At the DFT-PBEsol level, a neutral Cu_{i} center in SiO2 in C2 (36-atom cell, O-rich) shows an E_form of 3.89 eV.
At the optB88-vdW level, a neutral Cu_{Al} center (site 2 of 4) in Al7Cu in C2/m (32-atom cell, Al-rich) (remark: doubtful: it includes the strain energy of another functional's geometry) shows an E_form of -0.08 eV.
According to MACE-MPA-0 (machine-learned potential), a neutral Ti_{Zr} center in Ti2ZrN3 in P-3m1 (24-atom cell, from the pure elements) has an E_form of 0.02 eV.
According to revTPSS, a neutral As_{Si} center in FeSiAs in F-43m (24-atom cell, from the pure elements) (remark: doubtful: it includes the strain energy of another functional's geometry) has an E_form of 0.28 eV.
At the PBE+D3 level, a neutral V_{In} center (site 1 of 2) in ordered InGa0.5Al0.5O3 in R3 (40-atom cell, from the pure elements) (remark: doubtful: it includes the strain energy of another functional's geometry) shows an E_form of 7.71 eV.
According to DFT-PBEsol, a neutral Mg vacancy (site 3 of 3) in MgZnO2 in P3m1 (36-atom cell, from the pure elements) has an E_form of 8.45 eV.
According to r2SCAN+D3(BJ)-ATM+SOC, a neutral N_{i} center in Ta2HfSi6 in C222 (36-atom cell, from the pure elements) (remark: doubtful: it includes the strain energy of another functional's geometry) has an E_form of 0.68 eV.
At the MACE-MPA-0+D3(BJ) (machine-learned potential) level, a neutral V_{O} center (2-fold site) in benitoite-type TiBaSi3O9 (28-atom cell, from the pure elements) shows an E_form of 6.23 eV.